Relaxed structures from a DFT study of Hf on Si's site at the 90° Shockley partial in Si (Fd-3m)

They can include metastable forms and reference structures, such as a clean host or a free molecule. Learned potentials proposed many of the starting structures, and made any amorphous part.

The defect in the dipole's cell (HfSi575, charge +1, net moment 0.9 μB), relaxed in r2SCAN:
576
Lattice="18.8602 -18.9094 0.0129 21.0645 18.9094 -0.0214 0 0 15.3992" pbc="T T T"
Si 19.633 -16.147 0.009
Si 21.823 -15.345 0.014
Si 21.733 -12.987 0.011
Si 17.277 -12.208 0.009
Si 23.919 -12.158 0.012
Si 10.543 -9.875 0.007
Si 17.256 -9.843 0.009
Si 23.898 -9.816 0.012
Si 19.483 -9.055 0.011
Si 19.522 -6.694 0.015
Si 26.133 -6.695 0.011
Si 8.262 -5.882 0.005
Si 15.071 -5.902 0.006
Si 21.75 -5.9 0.015
Si 28.345 -5.941 0.033
Si 15.173 -3.535 0.007
Si 21.862 -3.543 0.02
Si 3.684 -2.753 0.013
Si 17.449 -2.762 0.012
Si 24.095 -2.745 0.019
Si 17.746 -0.413 0.02
Si 24.377 -0.396 0.01
Si 1.082 0.4 0.018
Si 19.985 0.395 0.009
Si 20.258 2.745 0.014
Si 26.965 2.723 0.015
Si 7.336 2.792 0.001
Si 13.743 2.89 0.02
Si 29.272 3.445 0.041
Si 22.504 3.546 0.017
Si 15.953 3.596 0.012
Si 29.335 5.838 0.021
Si 16.016 5.931 0.012
Si 22.614 5.905 0.009
Si 31.587 6.628 -0.012
Si 18.226 6.702 0.006
Si 24.855 6.686 0.014
Si 18.252 9.048 0.004
Si 11.642 9.062 -0.009
Si 24.891 9.052 0.003
Si 13.853 9.809 0.023
Si 20.458 9.845 -0.003
Si 27.126 9.835 0.009
Si 20.428 12.201 -0.009
Si 27.105 12.21 -0.004
Si 16.03 12.918 -0.014
Si 22.635 12.996 -0.011
Si 22.541 15.355 -0.015
Si 28.408 -3.6 0.056
Si 30.616 -2.876 0.13
Si 3.347 -0.395 0.073
Si 7.628 0.429 0.07
Si 13.834 12.139 0.051
Si 13.351 0.608 0.267
Si 31.016 -0.598 0.565
Si 11.136 0.614 1.257
Si 33.255 -0.595 1.599
Si 11.724 -3.427 1.806
Si 10.575 2.865 1.762
Si 16.303 -16.149 1.92
Si 18.509 -15.347 1.931
Si 18.412 -12.989 1.931
Si 25.02 -12.956 1.923
Si 13.883 -12.261 1.928
Si 20.622 -12.199 1.934
Si 13.888 -9.868 1.924
Si 20.594 -9.842 1.934
Si 27.186 -9.817 1.911
Si 16.128 -9.067 1.936
Si 29.406 -9.099 1.93
Si 9.429 -9.044 1.935
Si 22.803 -9.042 1.938
Si 29.406 -6.779 1.941
Si 16.168 -6.69 1.942
Si 22.836 -6.69 1.94
Si 9.438 -6.638 1.925
Si 18.416 -5.911 1.942
Si 25.051 -5.908 1.935
Si 11.69 -5.827 1.866
Si 25.145 -3.555 1.944
Si 4.837 -3.529 1.941
Si 18.525 -3.548 1.949
Si 33.735 -2.876 1.898
Si 20.776 -2.754 1.944
Si 14.063 -2.705 1.912
Si 21.023 -0.399 1.948
Si 23.275 0.402 1.927
Si 37.695 0.401 1.881
Si 16.968 2.745 1.94
Si 4.07 2.764 1.929
Si 23.597 2.751 1.944
Si 32.704 3.377 1.914
Si 19.191 3.54 1.942
Si 6.223 3.61 1.904
Si 12.71 3.726 1.924
Si 32.706 5.794 1.908
Si 19.297 5.895 1.933
Si 25.972 5.889 1.939
Si 12.732 6.034 1.933
Si 14.95 6.727 1.936
Si 21.519 6.696 1.933
Si 8.339 6.769 1.865
Si 28.261 9.039 1.934
Si 14.957 9.054 1.943
Si 21.557 9.056 1.925
Si 17.157 9.835 1.928
Si 23.78 9.85 1.925
Si 17.127 12.177 1.923
Si 23.759 12.215 1.918
Si 19.315 12.985 1.914
Si 25.981 13.015 1.919
Si 19.218 15.338 1.902
Si 21.401 16.145 1.905
Si 21.071 18.502 1.905
Si 31.601 -6.021 2.009
Si 27.36 -2.782 1.971
Si 7.062 -2.704 1.952
Si 14.533 -0.377 2.014
Si 27.565 -0.418 1.954
Si 4.475 0.417 1.994
Si 16.753 0.392 1.969
Si 30.354 2.632 2.005
Si 25.878 3.519 1.954
Si 28.235 6.642 1.959
Si 31.578 -3.697 2.069
Si 6.789 -0.338 2.104
Si 29.777 0.32 2.314
Si 11.238 -0.343 3.466
Si 34.239 0.336 3.616
Si 36.554 -0.418 3.748
Si 9.465 3.683 3.696
Si 15.056 -13.013 3.847
Si 26.088 -9.069 3.844
Si 12.774 -9.034 3.842
Si 12.795 -6.633 3.823
Si 34.813 -3.602 3.848
Si 10.665 -2.65 3.754
Si 1.09 0.406 3.83
Si 33.974 2.7 3.804
Si 13.683 2.779 3.831
Si 36.198 3.53 3.819
Si 9.446 6.008 3.767
Si 31.6 6.634 3.843
Si 18.243 9.029 3.848
Si 24.907 9.072 3.848
Si 20.448 9.835 3.848
Si 27.146 9.874 3.847
Si 20.42 12.193 3.838
Si 27.148 12.263 3.839
Si 16.021 12.959 3.845
Si 22.625 12.988 3.839
Si 22.524 15.346 3.829
Si 18.108 16.147 3.818
Si 19.634 -16.144 3.857
Si 21.824 -15.342 3.864
Si 21.726 -12.99 3.859
Si 17.28 -12.216 3.855
Si 23.921 -12.194 3.858
Si 10.545 -9.871 3.856
Si 17.259 -9.85 3.857
Si 23.887 -9.849 3.859
Si 19.485 -9.062 3.859
Si 19.523 -6.701 3.862
Si 26.094 -6.74 3.859
Si 28.309 -6.039 3.86
Si 15.057 -5.874 3.865
Si 21.747 -5.905 3.864
Si 8.327 -5.802 3.858
Si 28.329 -3.731 3.876
Si 15.133 -3.497 3.874
Si 21.855 -3.549 3.867
Si 8.316 -3.387 3.85
Si 3.659 -2.761 3.856
Si 24.081 -2.758 3.868
Si 17.427 -2.748 3.876
Si 3.326 -0.402 3.862
Si 17.718 -0.398 3.939
Si 24.287 -0.402 3.868
Si 13.436 0.421 3.908
Si 19.982 0.394 3.903
Si 26.502 0.374 3.852
Si 20.263 2.746 3.869
Si 26.971 2.705 3.894
Si 7.29 2.894 3.856
Si 15.903 3.539 3.86
Si 22.508 3.547 3.867
Si 29.347 5.825 3.904
Si 15.996 5.888 3.856
Si 22.622 5.91 3.857
Si 18.209 6.678 3.856
Si 24.864 6.699 3.857
Si 11.641 6.768 3.855
Si 11.639 9.088 3.861
Si 13.859 9.806 3.872
Si 13.847 12.129 3.895
Si 30.467 -2.876 4.005
Si 29.309 3.422 3.958
Si 7.702 0.605 4.119
Si 29.903 -0.628 4.521
Si 9.906 0.605 5.123
Si 27.708 -0.608 5.582
Si 10.442 2.85 5.629
Si 11.716 -3.435 5.74
Si 33.433 -0.43 5.661
Si 37.679 0.394 5.678
Si 8.353 6.749 5.717
Si 19.221 15.344 5.743
Si 21.09 18.51 5.728
Si 16.29 -16.155 5.77
Si 18.5 -15.357 5.783
Si 18.405 -12.997 5.784
Si 25.017 -12.942 5.797
Si 13.936 -12.206 5.774
Si 20.616 -12.208 5.787
Si 20.585 -9.851 5.788
Si 13.914 -9.83 5.766
Si 27.192 -9.827 5.765
Si 22.794 -9.059 5.784
Si 29.4 -9.067 5.796
Si 9.429 -9.043 5.782
Si 16.15 -9.049 5.78
Si 16.184 -6.681 5.781
Si 22.82 -6.711 5.791
Si 29.4 -6.744 5.805
Si 9.437 -6.643 5.781
Si 31.608 -6.011 5.826
Si 18.429 -5.907 5.787
Si 25.031 -5.941 5.786
Si 11.685 -5.832 5.762
Si 25.097 -3.604 5.797
Si 4.821 -3.544 5.772
Si 18.539 -3.548 5.79
Si 27.307 -2.894 5.787
Si 20.789 -2.752 5.795
Si 33.706 -2.796 5.758
Si 7.033 -2.706 5.766
Si 14.025 -2.699 5.824
Si 21.067 -0.401 5.816
Si 4.315 0.41 5.812
Si 23.302 0.406 5.813
Si 16.952 2.741 5.793
Si 4.071 2.775 5.778
Si 23.595 2.757 5.795
Si 19.184 3.531 5.789
Si 25.866 3.536 5.796
Si 32.85 3.51 5.763
Si 6.23 3.631 5.799
Si 12.655 3.58 5.758
Si 12.7 5.925 5.766
Si 19.295 5.89 5.781
Si 25.967 5.903 5.785
Si 32.779 5.885 5.762
Si 14.919 6.672 5.778
Si 21.518 6.688 5.781
Si 28.218 6.685 5.79
Si 14.947 9.006 5.78
Si 21.556 9.049 5.772
Si 28.254 9.066 5.775
Si 17.147 9.81 5.767
Si 23.779 9.842 5.772
Si 17.129 12.156 5.752
Si 23.754 12.206 5.762
Si 19.313 12.985 5.758
Si 25.974 13.002 5.762
Si 21.408 16.149 5.752
Si 31.583 -3.686 5.874
Si 6.524 -0.372 5.878
Si 16.596 0.399 5.866
Si 30.627 2.686 5.862
Si 14.271 -0.338 5.957
Si 31.266 0.379 6.112
Si 9.811 -0.374 7.309
Si 34.828 -3.643 7.646
Si 10.413 -2.681 7.596
Si 36.724 -0.417 7.645
Si 26.792 0.341 7.606
Si 34.519 0.388 7.558
Si 9.46 3.674 7.589
Si 9.436 5.998 7.644
Si 19.631 -16.147 7.71
Si 21.822 -15.347 7.715
Si 15.066 -12.994 7.706
Si 21.731 -12.988 7.713
Si 17.288 -12.202 7.712
Si 23.918 -12.159 7.714
Si 10.55 -9.858 7.709
Si 17.262 -9.835 7.712
Si 23.897 -9.816 7.713
Si 19.488 -9.051 7.714
Si 12.787 -9.05 7.693
Si 26.106 -9.036 7.691
Si 12.819 -6.665 7.674
Si 19.525 -6.69 7.718
Si 26.131 -6.695 7.711
Si 8.263 -5.881 7.705
Si 15.076 -5.896 7.708
Si 21.754 -5.898 7.718
Si 28.346 -5.934 7.73
Si 28.397 -3.59 7.741
Si 8.188 -3.508 7.695
Si 15.178 -3.53 7.711
Si 21.865 -3.538 7.725
Si 3.685 -2.753 7.711
Si 17.455 -2.758 7.718
Si 24.099 -2.744 7.72
Si 17.758 -0.41 7.734
Si 24.47 -0.401 7.677
Si 1.08 0.4 7.711
Si 20.005 0.392 7.732
Si 20.261 2.744 7.718
Si 27.023 2.708 7.68
Si 34.006 2.719 7.697
Si 7.333 2.792 7.7
Si 13.74 2.89 7.72
Si 22.506 3.542 7.72
Si 29.321 3.479 7.701
Si 36.221 3.549 7.691
Si 15.951 3.596 7.713
Si 16.015 5.931 7.709
Si 22.615 5.903 7.71
Si 29.353 5.864 7.695
Si 11.641 6.739 7.687
Si 18.225 6.701 7.702
Si 24.856 6.686 7.71
Si 31.607 6.652 7.686
Si 18.252 9.046 7.694
Si 11.639 9.063 7.695
Si 24.891 9.053 7.701
Si 13.862 9.78 7.701
Si 20.458 9.846 7.694
Si 27.124 9.841 7.703
Si 13.853 12.1 7.707
Si 20.428 12.202 7.683
Si 27.104 12.215 7.692
Si 16.032 12.926 7.67
Si 22.635 12.998 7.687
Si 22.541 15.357 7.679
Si 18.119 16.128 7.668
Si 30.616 -2.872 7.842
Si 3.346 -0.395 7.77
Si 7.626 0.429 7.768
Si 13.348 0.608 7.969
Si 31.111 -0.599 8.284
Si 11.132 0.614 8.957
Si 33.371 -0.648 9.318
Si 11.724 -3.425 9.506
Si 10.573 2.865 9.461
Si 16.31 -16.149 9.633
Si 18.515 -15.345 9.638
Si 18.415 -12.988 9.636
Si 25.019 -12.956 9.624
Si 13.894 -12.25 9.63
Si 20.625 -12.196 9.637
Si 13.894 -9.858 9.626
Si 20.598 -9.838 9.636
Si 27.184 -9.817 9.613
Si 16.134 -9.061 9.639
Si 29.399 -9.09 9.635
Si 9.43 -9.039 9.637
Si 22.808 -9.035 9.64
Si 29.399 -6.767 9.646
Si 16.174 -6.684 9.645
Si 22.845 -6.683 9.643
Si 9.438 -6.635 9.626
Si 18.423 -5.906 9.645
Si 25.062 -5.896 9.638
Si 11.69 -5.824 9.568
Si 4.835 -3.531 9.642
Si 25.158 -3.54 9.647
Si 33.771 -2.947 9.606
Si 14.062 -2.704 9.613
Si 23.39 0.39 9.632
Si 37.72 0.404 9.586
Si 16.966 2.749 9.642
Si 23.622 2.746 9.632
Si 4.069 2.764 9.63
Si 32.727 3.4 9.612
Si 19.191 3.542 9.641
Si 25.903 3.503 9.623
Si 6.222 3.61 9.604
Si 12.708 3.725 9.624
Si 32.718 5.814 9.611
Si 19.296 5.898 9.631
Si 25.982 5.88 9.623
Si 12.732 6.033 9.633
Si 14.95 6.726 9.635
Si 21.519 6.697 9.631
Si 28.237 6.655 9.636
Si 8.338 6.768 9.566
Si 28.261 9.047 9.624
Si 14.958 9.051 9.639
Si 21.556 9.057 9.623
Si 17.16 9.827 9.617
Si 23.78 9.85 9.623
Si 17.132 12.165 9.603
Si 23.758 12.215 9.616
Si 19.319 12.978 9.609
Si 25.981 13.013 9.619
Si 19.228 15.329 9.59
Si 21.409 16.143 9.602
Si 21.09 18.501 9.61
Si 31.628 -6.115 9.664
Si 31.624 -3.819 9.709
Si 18.537 -3.541 9.654
Si 27.377 -2.763 9.663
Si 7.06 -2.704 9.652
Si 20.793 -2.748 9.653
Si 14.531 -0.376 9.715
Si 21.096 -0.399 9.653
Si 27.652 -0.413 9.658
Si 4.473 0.416 9.694
Si 16.75 0.396 9.672
Si 30.374 2.72 9.671
Si 6.788 -0.339 9.803
Si 29.825 0.432 9.918
Si 11.234 -0.343 11.165
Si 34.332 0.325 11.366
Si 9.465 3.682 11.397
Si 26.098 -9.05 11.546
Si 12.773 -9.034 11.543
Si 12.795 -6.634 11.524
Si 34.857 -3.669 11.544
Si 10.662 -2.65 11.454
Hf 31.587 -0.635 11.541
Si 36.614 -0.45 11.461
Si 1.098 0.407 11.538
Si 33.951 2.682 11.524
Si 13.683 2.779 11.53
Si 36.187 3.519 11.528
Si 9.446 6.007 11.467
Si 31.595 6.634 11.544
Si 24.87 6.691 11.546
Si 18.24 9.031 11.546
Si 24.908 9.066 11.543
Si 20.447 9.834 11.548
Si 27.147 9.867 11.547
Si 20.419 12.19 11.539
Si 27.147 12.258 11.54
Si 16.038 12.909 11.538
Si 22.625 12.985 11.539
Si 22.523 15.342 11.532
Si 18.134 16.116 11.518
Si 19.641 -16.143 11.562
Si 21.829 -15.338 11.566
Si 15.047 -13.021 11.553
Si 21.732 -12.984 11.561
Si 17.275 -12.22 11.559
Si 23.926 -12.184 11.559
Si 10.546 -9.87 11.558
Si 17.259 -9.852 11.559
Si 23.897 -9.837 11.561
Si 19.487 -9.059 11.561
Si 19.532 -6.697 11.564
Si 26.115 -6.715 11.563
Si 28.324 -5.979 11.572
Si 15.057 -5.873 11.566
Si 21.76 -5.895 11.568
Si 8.325 -5.802 11.559
Si 28.344 -3.65 11.589
Si 15.134 -3.496 11.574
Si 21.882 -3.538 11.574
Si 8.313 -3.387 11.551
Si 30.543 -3.002 11.61
Si 3.659 -2.763 11.558
Si 17.428 -2.746 11.575
Si 24.118 -2.737 11.581
Si 3.331 -0.404 11.565
Si 17.729 -0.397 11.63
Si 24.422 -0.39 11.6
Si 13.431 0.422 11.606
Si 20.001 0.395 11.587
Si 26.696 0.383 11.634
Si 20.271 2.747 11.562
Si 26.982 2.734 11.581
Si 7.29 2.894 11.556
Si 15.901 3.545 11.561
Si 22.519 3.543 11.555
Si 29.282 3.48 11.627
Si 15.993 5.896 11.56
Si 22.626 5.907 11.551
Si 29.337 5.86 11.587
Si 18.208 6.681 11.554
Si 11.64 6.768 11.554
Si 11.638 9.088 11.56
Si 13.862 9.795 11.575
Si 13.851 12.114 11.598
Si 7.701 0.604 11.819
Si 9.905 0.606 12.823
Si 10.442 2.85 13.329
Si 11.714 -3.436 13.439
Si 33.78 -2.86 13.448
Si 33.439 -0.526 13.402
Si 37.692 0.392 13.396
Si 8.355 6.751 13.416
Si 21.099 18.508 13.435
Si 16.287 -16.158 13.474
Si 18.499 -15.355 13.483
Si 18.408 -12.994 13.485
Si 25.02 -12.94 13.497
Si 13.893 -12.252 13.475
Si 20.62 -12.2 13.487
Si 13.893 -9.862 13.465
Si 20.596 -9.84 13.487
Si 27.196 -9.823 13.464
Si 16.133 -9.068 13.479
Si 29.402 -9.06 13.493
Si 9.426 -9.047 13.483
Si 22.807 -9.037 13.484
Si 16.176 -6.695 13.479
Si 22.848 -6.682 13.492
Si 29.405 -6.734 13.506
Si 9.435 -6.645 13.481
Si 31.618 -6.017 13.536
Si 18.424 -5.914 13.485
Si 25.067 -5.888 13.49
Si 11.683 -5.834 13.461
Si 18.539 -3.554 13.486
Si 4.821 -3.548 13.474
Si 25.181 -3.533 13.504
Si 20.79 -2.752 13.491
Si 27.41 -2.75 13.527
Si 7.031 -2.707 13.467
Si 14.023 -2.699 13.521
Si 21.073 -0.401 13.5
Si 27.879 -0.424 13.539
Si 4.318 0.411 13.515
Si 23.311 0.407 13.494
Si 30.436 2.608 13.535
Si 16.954 2.743 13.489
Si 4.075 2.776 13.479
Si 23.594 2.759 13.491
Si 32.733 3.393 13.471
Si 19.187 3.534 13.483
Si 25.862 3.541 13.494
Si 6.233 3.633 13.499
Si 12.656 3.58 13.457
Si 32.724 5.804 13.462
Si 12.701 5.924 13.465
Si 19.295 5.894 13.479
Si 25.963 5.905 13.484
Si 14.916 6.682 13.486
Si 21.521 6.688 13.477
Si 28.217 6.675 13.501
Si 14.941 9.02 13.498
Si 21.556 9.048 13.471
Si 28.253 9.058 13.481
Si 17.149 9.803 13.474
Si 23.78 9.837 13.47
Si 17.13 12.143 13.466
Si 23.753 12.202 13.462
Si 19.313 12.977 13.464
Si 25.974 12.997 13.464
Si 19.225 15.333 13.459
Si 21.409 16.146 13.458
Si 31.62 -3.694 13.563
Si 6.526 -0.373 13.58
Si 16.593 0.401 13.553
Si 14.269 -0.338 13.651
Si 30.291 0.214 13.752
Si 9.813 -0.374 15.01
Si 10.413 -2.681 15.296
Si 36.69 -0.42 15.336
Si 34.467 0.371 15.272
Si 9.462 3.675 15.288
Si 9.438 5.998 15.343
Si 15.052 -13.007 15.402
Si 12.778 -9.062 15.391
Si 26.106 -9.036 15.389
Si 12.815 -6.674 15.371
Si 34.827 -3.661 15.387
Si 8.188 -3.508 15.394
Si 26.643 0.374 15.375
Si 33.971 2.696 15.385
Si 36.192 3.538 15.382
Si 11.643 6.739 15.384
Si 18.111 16.129 15.377
